First-principles data

| crystal | space group | case | method | remark | net moment [μB per atom] |
|---|---|---|---|---|---|
| FeRh2Al3 | P4/mmm | (110) surface, 8.3 Å film | DFT (PBEsol) | - | 0.26 |
| Y6FeSn2 | P-62m, #189 | (10-10) face, 20.9 Å thick film | DFT (PBEsol) | - | 0.03 |
| WCo2Ni | I-4m2 | - | vdW-DF-cx | - | 0.24 |
| Ni5PtAl2 | I4/mmm | - | r2SCAN meta-GGA | - | 0.23 |
| CoPd2 | C2/m, #12 | (001) face, 17.8 Å thick film | DFT (PBEsol) | - | 0.88 |
| Co5Pd3 | P3m1, #156 | (11-20) face, 6.5 Å thick film | HSE06 hybrid DFT | doubtful: the run may have ended in a false, metastable or unconverged electronic or spin state | 1.40 |
| Mn2SnF6 | P-31m | (11-20) surface, 11.1 Å film | DFT-LDA | - | 1.11 |
| perovskite YRuO3 | - | (100) face, 11.6 Å thick film | r2SCAN meta-GGA | - | 0.20 |
| Ni3In | P63/mmc | (10-10) surface, 13.7 Å film | HSE06 hybrid DFT | - | 0.45 |
| BaRuPtO6 | P312, #149 | (11-20) face, 7.9 Å thick film | HSE06 hybrid DFT | - | 0.22 |
| Pr2BiO2 | I4/mmm, #139 | (101) face, 3.8 Å thick film | DFT (PBEsol) | doubtful | 0.73 |
| FeCo3Ge | Cmcm, #63 | (001) face, 4.0 Å thick film | MS-B86bl | - | 1.60 |